The reaction O-H* + Ru(tmm)(CO)3 → O-Ru(CO)3(tmm·H)* (Ru(tmm)(CO)3 = tricarbonyl(trimethylenemethane)ruthenium) on α-cristobalite SiO2(101) surface with a single-silanol density of 4.9 nm⁻² (10 Pa gas pressure, 1.63 nm² cell) was studied in transition-state theory on optB88-vdW//r²SCAN+rVV10 (remark: r2SCAN+rVV10 missed its lab check on sticking probabilities; the product can fall back, so it assumes a further step that takes 1 s; the saddle may be that of another motion), where its log10 of the net rate per site in s⁻¹, ignoring competing reactions (150 °C) equals -6.0, its log10 of the net rate per site in s⁻¹, ignoring competing reactions (250 °C) equals -6.9, its log10 of the net rate per site in s⁻¹, ignoring competing reactions (350 °C) equals -8.1 and its log10 of the net rate per site in s⁻¹, ignoring competing reactions (450 °C) equals -8.8.

The reaction Ru(tmm)(CO)3 → Ru(tmm)(CO)2* + CO* (Ru(tmm)(CO)3 = tricarbonyl(trimethylenemethane)ruthenium) at a full inhibitor layer of diethyl sulfide (bound by Et2S → C2H5S* + C2H5*; 2.2 per nm²), less one molecule per cell, on bare TiN(100) (1.78 nm² cell, gas at 10 Pa) was studied in transition-state theory on r²SCAN+rVV10 (remark: not checked against measurements; from a constrained structure, not a true saddle; with estimated vibrations), where its Arrhenius activation energy of the reaction from the adsorbed state (250 °C) equals 0.48 eV, its log10 of the prefactor of the reaction from the adsorbed state in s⁻¹ (250 °C) equals 13.1, its log10 of the rate constant of the reaction from the adsorbed state in s⁻¹ (250 °C) equals 8.5, its log10 of the reverse rate constant in s⁻¹ (250 °C) equals 8.4 and its log10 of the forward rate per site in s⁻¹, ignoring the reverse reaction (250 °C) equals 3.9.

Within transition-state theory on rev-vdW-DF2//r²SCAN+rVV10, Mo(C6H6)2 adsorbed on a full inhibitor layer of butanethiol (bound by BuSH → C4H9S* + ½ H2; 6.1 per nm²), less one molecule per cell, on bare W(110) surface (10 Pa gas pressure, 1.48 nm² cell) (remark: not checked against measurements; a structure isn't fully relaxed; the reference layer relaxed to a lower form; with estimated vibrations) is found to have a log10 of the equilibrium fractional coverage by the intact molecule, ignoring reactions (250 °C) of -9.5.

Within r²SCAN+rVV10, the reaction [C4H9S]* + Ru(tmm)(CO)3 → [C4H9S]Ru(tmm)(CO)2* + CO (Ru(tmm)(CO)3 = tricarbonyl(trimethylenemethane)ruthenium) at a full inhibitor layer of butanethiol (bound by BuSH + F* → C4H9S* + HF; 4.2 per nm²) on a-HfO2 surface covered with fluorine at 6.7 atoms/nm² (in-plane cell area 1.19 nm²) (remark: an unconfirmed saddle; one patch of a glass that a learned potential made; the slab has a lower form) is found to have a reacting Ru-S distance at the transition state of 3.16 Å and a reacting Ru-C distance at the transition state of 2.91 Å.

Within transition-state theory on r²SCAN+rVV10, the reaction RuO4 → RuO3* + O* at a full inhibitor layer of (dimethylamino)dimethyl(octyl)silane (bound by SiMe2(nOct)(NMe2) → SiC12H28N* + ½ H2; 1.9 per nm²) on bare Ru(0001) (1.57 nm² cell, gas at 10 Pa) (remark: not checked against measurements; an unconfirmed saddle; with estimated vibrations) is found to have a log10 of the reverse rate constant in s⁻¹ (250 °C) of 11.5 and a log10 of the reaction probability per collision (250 °C) of 0.0.